According to r2SCAN+rVV10, TlSbO$_{3}$ [P6$_{3}$mc] has a mass density of 6.85 g/cc, an energy above the convex hull of competing phases of 250 meV atom⁻¹ and a cohesive energy (E$_{coh}$) of 3.92 eV atom⁻¹. At the DFT (PBE) level, pyrite-type PdSb$_{2}$ shows a mass density of 8.20 g/cc, an energy above the convex hull of competing phases of -33 meV atom⁻¹, a cohesive energy (E$_{coh}$) of 3.37 eV atom⁻¹ and an electronic density of states at the Fermi level N(E$_{F}$) of 0.34 per eV per atom. As measured, it has a density of 8.625 g/cm³ (pyrite, 298 K). At the r2SCAN+U level, Rb$_{3}$CoO$_{3}$(O$_{2}$) [P2$_{1}$/m] shows a mass density of 4.05 g/cc. At the r2SCAN meta-GGA level, Gd$_{8}$O$_{5}$N$_{4}$H$_{2}$ [R$\bar{3}$m] shows a mass density of 8.44 g/cc, an energy above the convex hull of competing phases of 65 meV atom⁻¹ and a cohesive energy (E$_{coh}$) of 6.12 eV atom⁻¹. According to r2SCAN meta-GGA, half-Heusler LiCdP [F$\bar{4}$3m] has a mass density of 4.42 g/cc, an energy above the convex hull of competing phases of -83 meV atom⁻¹ and a cohesive energy (E$_{coh}$) of 2.58 eV atom⁻¹. According to r2SCAN meta-GGA, TiTaN$_{2}$ [P6$_{3}$/mmc] has a mass density of 10.59 g/cc, an energy above the convex hull of competing phases of 70 meV atom⁻¹, a cohesive energy (E$_{coh}$) of 7.14 eV atom⁻¹ and an electronic density of states at the Fermi level N(E$_{F}$) of 0.47 per eV per atom. At the DFT (PBE) level, Dy$_{5}$Tl$_{4}$ [Cmce] shows a mass density of 10.32 g/cc, an energy above the convex hull of competing phases of 27 meV atom⁻¹ and an electronic density of states at the Fermi level N(E$_{F}$) of 0.69 per eV per atom. According to r2SCAN+rVV10, RbCuGeS$_{3}$ [P222$_{1}$] has a mass density of 4.04 g/cc, an energy above the convex hull of competing phases of 47 meV atom⁻¹ and a cohesive energy (E$_{coh}$) of 3.77 eV atom⁻¹.